At the GGA-PBE level, Ti3Cr3Al2C4 (P3m1) shows a D(E) averaged from about 0.4 eV below to about 0.4 eV above E_F of 0.619 states/eV per atom, a spin polarization near E_F of 29.61 % and a maximum local spin moment of 1.454 μ_B.

According to vdW-DF-C09, AlP2N3 (C2/m) (-0.5% (001) biaxial strain) (remark: doubtful) has a D(E) averaged from about 0.4 eV below to about 0.4 eV above E_F of 0.169 states/eV per atom.

At the GGA-PBEsol level, Ta3VSe10 (Cm) (under biaxial strain of +2% in the (001) plane, other dimensions fixed) shows a D(E) averaged from about 0.4 eV below to about 0.4 eV above E_F of 0.511 states/eV per atom, an E_strain of 5.653 meV atom⁻¹ and an average in-plane stress (tensile positive) of 1.611 GPa.

At the GGA-PBEsol level, NbMoCSi (P3m1) (P3m1 ordered phase, 57% dissimilar pairs) shows a D(E) averaged from about 0.4 eV below to about 0.4 eV above E_F of 0.584 states/eV per atom and an energy relative to the P3m1 ordering with 14% unlike pairs of -1.625 meV atom⁻¹.

According to GGA-PBE, MnFe2Pd4Ni5 (Pmm2) (-2% biaxial strain in the (001) plane) has a D(E) averaged from about 0.4 eV below to about 0.4 eV above E_F of 0.764 states/eV per atom, a spin polarization near E_F of -45.18 % and a maximum local spin moment of 3.584 μ_B.

According to GGA-PBE, Fe3CoPt4Ni4 (Pmm2) (+2% uniaxial strain along [100], other dimensions held) has a D(E) averaged from about 0.4 eV below to about 0.4 eV above E_F of 0.951 states/eV per atom, a spin polarization near E_F of -53.98 %, a maximum local spin moment of 3.106 μ_B, an E_strain of 4.389 meV atom⁻¹ and a σ (uniaxial, tension positive) of 5.472 GPa.

At the GGA-PBEsol level, Sn2Si4C5Ge (Pm) (uniaxial strain ε = -2.4% along [100]) shows a D(E) averaged from about 0.4 eV below to about 0.4 eV above E_F of 0.094 states/eV per atom, an E_strain of 4.463 meV atom⁻¹ and a σ (uniaxial, tension positive) of -4.320 GPa.

At the optB88-vdW level, Hf2CN (Pm) (+3.6% shear strain between [001] and [100]) shows a D(E) averaged from about 0.4 eV below to about 0.4 eV above E_F of 0.224 states/eV per atom.

At the r²SCAN level, TiNbCN (Cm) (+0.75% (001) biaxial strain) shows a D(E) averaged from about 0.4 eV below to about 0.4 eV above E_F of 0.336 states/eV per atom, an E_strain of 1.950 meV atom⁻¹ and an average in-plane stress (tensile positive) of 4.228 GPa.

According to rSCAN, Co4NiSi10 (Immm) (pressure: 4 GPa) has a D(E) averaged from about 0.4 eV below to about 0.4 eV above E_F of 0.266 states/eV per atom.

At the r²SCAN level, ZrNb6N7 (R-3m) shows a D(E) averaged from about 0.4 eV below to about 0.4 eV above E_F of 0.439 states/eV per atom.

At the r²SCAN level, WFe (Cmmm) (-3.6% biaxial strain in the (001) plane) shows a D(E) averaged from about 0.4 eV below to about 0.4 eV above E_F of 0.639 states/eV per atom and a maximum local spin moment of 2.377 μ_B.

At the WC level, Nb3Te4 (P63/m) (uniaxial strain ε = -2% along [1-100]) shows a D(E) averaged from about 0.4 eV below to about 0.4 eV above E_F of 0.452 states/eV per atom.

According to rev-vdW-DF2, MnTe (Cmcm) (uniaxial strain ε = +2.4% along [010]) has a D(E) averaged from about 0.4 eV below to about 0.4 eV above E_F of 0.722 states/eV per atom and a maximum local spin moment of 3.432 μ_B. When unstrained MnTe (NiAs type, P63/mmc) is measured, the ordered moment is 5 μB (for Mn).

According to GGA-PBE, ZrTi2N3 (Fmmm) has a D(E) averaged from about 0.4 eV below to about 0.4 eV above E_F of 0.389 states/eV per atom.

According to LDA, ZrCo6Ge3Si3 (P-6m2) has a D(E) averaged from about 0.4 eV below to about 0.4 eV above E_F of 0.664 states/eV per atom.